Simulation summary

With RPBE//r²SCAN+rVV10, we obtain for the etch step (*Si)2SnF2 → the surface without it + SnF2(g) (SnF2 leaving; once the site has reacted with 1 F2; Sn in place of the reacting Si atom) on Si(100)(2×1) with two F atoms per dimer (one on each Si) (simulation cell of 1.18 nm²) (remark: r2SCAN+rVV10 missed its lab check on barriers; a higher saddle may lie on the way; the saddle covers only a later part of the step; the saddle may be that of another motion) a kinetic barrier of 0.51 eV and an overall energy barrier (largest increase from any state to a subsequent one, including desorption) of 0.62 eV.

With r²SCAN+rVV10, we obtain for the reaction BH3(g) + Cl* → BH2* + HCl(g) (exchange with a surface group; the two bonds swap partners) at a surface Ge atom on chlorine-passivated germanium (111) surface (A = 1.25 nm² per surface cell) (remark: not checked against measurements) an activation barrier from the adsorbed state of 1.91 eV, a transition state energy with respect to the isolated reactants of 1.66 eV, a backward barrier from the adsorbed products of 1.49 eV and an overall energy barrier including desorption (largest rise from any state to a later one) of 1.91 eV.

With HSE06-D3(BJ)//r²SCAN+rVV10, we obtain for the etch step (*O)3Si(OH) + H2O(g) → (*O)2Si(OH)2 + *OH (H2O breaking the Si-O back bond) on α-quartz SiO2(10-10) with 7.6 × 10¹⁴ vicinal silanols cm⁻² (simulation cell of 1.31 nm²) (remark: r2SCAN+rVV10 missed its lab check on barriers) an energy barrier from the adsorbed reactants to the transition state of 2.13 eV, a barrier height relative to the separated reactants of 1.50 eV and a backward barrier of 1.35 eV.

Calculations on the reaction O-SiH3* + H2O → O-SiH2(OH)* + H2 (co-reactant's ligand exchange; following O-H* + SiH3(NiPr2) → O-SiH3* + HNiPr2; the grafted Si is bonded to one O of the surface) on α-Al2O3(0001) bearing 15.3 bridging OH per nm² (hydroxylated) (in-plane supercell area of 1.37 nm²) with HSE06-D3(BJ)//r²SCAN+rVV10 (remark: r2SCAN+rVV10 missed its lab check on barriers) yield an E_a (from the adsorbed state) of 1.70 eV, an E_TS relative to the separated reactants of 1.06 eV and a backward activation energy from the adsorbed product complex of 2.24 eV.

Calculations on the reaction O-Ti(OMe)3* + H2O → O-Ti(OH)(OMe)2* + MeOH (co-reactant's ligand exchange; following O-H* + Ti(OMe)4 → O-Ti(OMe)3* + MeOH; the grafted Ti is bonded to one O and one OH of the surface) on hydroxylated anatase TiO2(001) surface with a terminal OH density of 4.7 nm⁻² (A = 1.28 nm² per surface cell) with RPBE//r²SCAN+rVV10 (remark: r2SCAN+rVV10 missed its lab check on barriers; a higher saddle may lie on the way; the barrier may be largely the molecule's release from another site; the saddle covers only a later part of the step) yield an activation barrier from the adsorbed state of 0.19 eV, a transition state energy with respect to the isolated reactants of 0.09 eV and an overall energy barrier including desorption (largest rise from any state to a later one) of 0.19 eV.

With ωB97M-V//r²SCAN+rVV10, we obtain for the reaction AsH3(g) → AsH2* + H* (dissociative adsorption; AsH2 goes to the Ga atom and H to the As atom) at two bonded surface atoms (bare Ga and bare As) on pristine GaAs(110) surface with +1.5% strain applied in the surface plane (A = 1.39 nm² per surface cell) (remark: r2SCAN+rVV10 missed its lab check on barriers) an activation barrier from the adsorbed state of 1.47 eV, a transition state energy with respect to the isolated reactants of 0.80 eV and a reverse activation barrier E_a(rev) of 1.58 eV.

Calculations on the ligand transfer Cl* + Zn(C2H5)2 → C2H5* + ZnCl(C2H5), which hands C2H5 to a top Zn atom (originally bonded to 4 Cl) on δ-ZnCl2(100) surface (surface area of 1.82 nm² per cell) with RPBE//r²SCAN+rVV10 (remark: r2SCAN+rVV10 missed its lab check on barriers; a lower path may exist; the saddle may be that of another motion) yield an intrinsic activation energy (relative to the adsorbed reactant) of 0.73 eV, a TS energy relative to separated reactants of 1.21 eV, a reverse activation barrier relative to an intermediate of 0.11 eV and an overall barrier including desorption (largest rise from any state to a later one) of 1.21 eV.

Calculations on the reaction Mg-O + HF → Mg-F + H-O of one molecule with one Mg-O bond in amorphous MgAl2O4 (at the bond with the lowest transition state found) with r²SCAN+rVV10 (remark: barely checked against measurements; a learned potential made the glass; probably about 0.2 eV too low, to judge by coupled cluster on molecules; the search is unsure in glasses with a metal; the molecule may have easier ways to react; the attacked bond doesn't fully break; includes the molecule's move from another atom, where it may react more easily) yield a barrier height from the molecule's lowest-energy configuration adjacent to the bond of 0.12 eV.